{"formula": "monoclinic MgTiO3", "sg": "C2/m", "case": "(001) surface, slab thickness = 12.7 Å", "xc": "GGA-PBEsol", "surface energy [J/m^2]": 0.63}